DFT results

A surface W atom (bonded to 10 W, and to S of the adsorbate; 0.1 Å above the adsorbate-free surface's top heavy atom; one of 2 alike) beside intact adsorbed H2S on bare W(110) surface (coverage 0.88 × 10¹⁴ cm⁻²) was studied in r²SCAN ΔSCF on r²SCAN+rVV10 geometries (remark: its lab check passed, but had no case like this; at best metastable, as a reacted form is lower), where its W 4f7/2 binding energy (referenced to the Fermi level, calibrated to one measured line) equals 31.20 eV, its W 4f7/2 CLS relative to the substrate component equals -0.19 eV, its initial-state term of ΔE<sub>B</sub>(W 4f7/2) relative to the substrate line equals -0.07 eV and its relaxation contribution to the W 4f7/2 chemical shift with respect to the substrate peak equals -0.12 eV.